Simulation summary

B2PSb (R3m)
functional: PET-OMat-S (machine-learned potential)
ΔEf: 0.14 eV atom⁻¹

Zr₃Co₂Ga₄ (P6̄, hexagonal)
functional: r2SCAN
electronic density of states near the Fermi level (within about 0.4 eV): 0.509 states/eV per atom

VPO₄F (C2/c, monoclinic)
functional: r2SCAN+D3(BJ)
highest spin moment of any atom: 0.872 μB

gamma-Mg₂GeO₄, Be substitutional on Mg, 1/8 substitution
functional: r2SCAN
substitutional energy: 1.59 eV

Ba₂VN₃ (Cmcm, orthorhombic), neutral vanadium-site vacancy, 36-atom host supercell
functional: r2SCAN
total magnetic moment per cell: 5 μB

ordered GaAs₀.₅Sb₀.₅ (Cm, monoclinic)
functional: r2SCAN
lattice constant a: 7.234 Å
unit-cell parameter b: 4.179 Å
unit-cell parameter c: 27.42 Å

PbSn₄Se₅ (C2/m, monoclinic), (100) facet, 18.3 Å thick layer
functional: HSE06
remark: doubtful: the cells may differ in a second way, such as a distortion that only some of them made, so their differences needn't come from the stated change
theoretical bandgap energy: 0.35 eV

BaAu (Pnma, orthorhombic), Cu substitutional on Au, 1/16 substitution
functional: r2SCAN+SOC
remark: doubtful: it includes the strain energy of another functional's geometry
substitutional energy: 1.55 eV

KGeTe3 (P-1), (001) surface, 13.0 Å film
functional: PBEsol
theoretical bandgap energy: 0.55 eV

MnFeGe (P6̄2m, hexagonal), neutral Ge-site vacancy (next to 6 Fe and 3 Mn), 27-atom supercell, elemental reference states
functional: r2SCAN
remark: doubtful: it includes the strain energy of another functional's geometry
E_f: 1.13 eV

La4Ni3Sb8 (Fmm2), Ga substituting for Sb (site 3 of 3), 1 in 16
functional: r2SCAN
substitutional energy: 0.73 eV

MgPd₂Cu (Fm3̄m, cubic), (110) facet, 6.4 Å thick layer
functional: r2SCAN
specific surface energy: 1.43 J m⁻²

LaPd₄In₂ (I4/mmm, tetragonal)
functional: PBEsol
incompressibility: 124 GPa

BaAgAsTe₃ (P2₁/m, monoclinic), (110) facet, 7.8 Å thick layer
functional: HSE06
theoretical bandgap energy: 1.39 eV

CoAu₂CuSn₄ (P3m1, trigonal)
functional: LDA
electronic density of states near the Fermi level (within about 0.4 eV): 0.510 states/eV per atom

LiLuTe₂ (R3̄m, rhombohedral), (112̄0) facet, 6.3 Å thick layer
functional: mBEEF
remark: doubtful: it includes the strain energy of another functional's geometry
specific surface energy: 0.67 J m⁻²